Calculated properties

Task: estimate the HSE06 result for a (11-20) slab of ordered Zr0.5Ti0.5As (space group P-3m1) (5.5 Å slab) (remark: doubtful: it includes the strain energy of another functional's geometry).
Answer: specific surface energy 1.51 J/m2

Task: estimate the r²SCAN+rVV10 result for a (11-20) slab of CaYSeS (space group R3m) (7.9 Å slab).
Answer: WF 2.48 eV

Measurements on SnO2 (P42/mnm) find a band gap of 3.6 eV (n-type).
Task: estimate the vdW-DF2 result for a (001) slab of SnO2 (space group Pnma) (16.9 Å slab).
Answer: calculated minimum direct energy gap 1.593 eV

Q: What does EAM (force field) give for the (010) surface of Co2PtNi3 (space group Amm2) (5.1 Å film) (remark: doubtful: the cells may differ in a second way, such as a distortion that only some of them made, so their differences needn't come from the stated change)?
A: The specific surface energy is 2.37 J/m2.

Task: estimate the r2SCAN result for Y2CS (space group P63/mmc).
Answer: unit-cell parameter a 3.712 Å and c lattice constant 12.90 Å

Task: estimate the LDA result for a (010) slab of Cs2PdS2 (space group Immm) (11.0 Å slab).
Answer: calculated E_gap 0.43 eV

Task: estimate the TM result for a (100) slab of Ca2Ir2Ga (space group Immm) (4.0 Å slab).
Answer: WF 3.40 eV

Task: estimate the HSE12 result for Pd4Au2Ag (space group P1).
Answer: DOS within ~0.4 eV of EF 0.509 states/eV per atom